DFT results

Formula & Space group & System & Functional & Remark & Result \\
\hline
GaSBr & Pmn2₁ & nanosheet, 3-layer & LDA & - & electron affinity (EA) 4.15 eV \\
CaTi₂O₄ & Cmcm & cadmium substituting for titanium, 1 in every 12 substituted & r2SCAN & - & N(E) within ~0.4 eV of EF 0.392 states/eV per atom \\
PtSn₂V₂Se₁₀ & Cm & nanosheet, 2-layer & rVV10 & not the ground state; doubtful & net magnetic moment μ 0.04 μB/atom \\
TaRuCu₂ & I4/mmm & - & PET-MAD-S 1.6 (machine-learned potential) & - & mean atomic volume 13.6 Å³/atom \\